DFT results

| crystal | space group | case | functional | remark | result |
|---|---|---|---|---|---|
| beta-gallium sesquioxide | - | Sn-Li pair (Sn_Ga–Li_Ga), charge 0, spin 1/2, on the Ga site with 6 O at a mean 2.00 Å and the Ga site with 6 O at a mean 2.00 Å, about C1 symmetry, nucleus: O with 2 Ga at 1.80 Å and 1 Li at 1.97 Å, 2.91 Å from the atom with the most spin | r²SCAN on HSE06 geometries | in a test radical the isotropic part was over 25% off the all-electron value | isotropic ¹⁷O hyperfine coupling a -13.9 MHz; axial ¹⁷O hyperfine coupling b (A∥ = a + 2b) -12.4 MHz |
| corundum (aluminum(III) oxide) | - | Si-C pair (Si_Al–C_Al), charge -1, spin 1/2, about C1 symmetry, nucleus: O with 1 Si at 1.63 Å and 2 Al at 1.84 to 1.85 Å, 2.48 Å from the atom with the most spin | PBEsol on HSE06 geometries | - | isotropic ¹⁷O hyperfine coupling a -6.68 MHz; axial ¹⁷O hyperfine coupling b (A∥ = a + 2b) -3.68 MHz; quadrupole coupling eQVzz/h of ¹⁷O 4.36 MHz; net spin on the atom (in its Voronoi cell) 0.020 electrons |
| monoclinic zirconium(IV) oxide | - | Ta-Sc pair (Ta_Zr–Sc_Zr), charge +1, spin 1/2, about C1 symmetry, nucleus: O with 1 Sc at 2.14 Å and 2 Zr at 2.20 to 2.26 Å, with the most spin | PBEsol on HSE06 geometries | - | isotropic ¹⁷O hyperfine coupling a -17.7 MHz; axial ¹⁷O hyperfine coupling b (A∥ = a + 2b) -75.2 MHz; quadrupole coupling eQVzz/h of ¹⁷O -8.35 MHz; net spin on the atom (in its Voronoi cell) 0.521 electrons |
| HfO2 | Pca21 | Lu on Hf's site, charge 0, spin 1/2, about C1 symmetry, nucleus: O with 3 Hf at 2.12 to 2.24 Å and 1 O at 2.34 Å, with the most spin | PBEsol on HSE06 geometries | a lower, rearranged state exists; the defect's images may have set the spin's place; the electron may be partly the host's own | isotropic ¹⁷O hyperfine coupling a -27.9 MHz; axial ¹⁷O hyperfine coupling b (A∥ = a + 2b) -61.8 MHz; quadrupole coupling eQVzz/h of ¹⁷O -5.36 MHz; net spin on the atom (in its Voronoi cell) 0.401 electrons |